Computed values

Compound	Symmetry	Functional	Shear modulus [GPa]	Young's modulus [GPa]	measured
LaBr₂Cl	P2₁/m	r2SCAN+rVV10	18	46	-
ZrTiN₂	P6₃/mmc	r²SCAN	169	418	-
Nb₂Mo₂MnBeAlSi	P4/mbm	r²SCAN	124	305	-
BeP₂N₄	R-3	r2SCAN+rVV10	148	369	-
Zr₁₆TlPbC₈Te₆	Amm2	r²SCAN	87	214	-
Ag₂Hg₂InV₃O₁₂	Cc	r²SCAN	15	43	-
wurtzite AlSb	P6₃mc	r2SCAN+rVV10	31	80	AlSb (F-43m): shear modulus 32.5 GPa (isotropic average); AlSb (zincblende, F-43m): Young's modulus 79.4 GPa (isotropic polycrystal average)
Ag4PbMg13In2Te20	P1	r2SCAN+rVV10	12	33	-